Simulation summary

Calculations on amorphous indium tin zinc oxide (In:Sn:Zn = 3:1:2 in atomic ratio) with interstitial hydrogen (E$_F$ = E$_{CBM}$, μ = ½E(H$_2$)) with r²SCAN (remark: a learned potential made the glass; not checked against measurements) yield a spread (σ) between samples of the formation energy at the lowest-energy site, charge state +1 of 0.12 eV and a standard deviation across samples of the formation energy at the most stable site in charge state -1 (hydride only for charge -1) of 0.08 eV.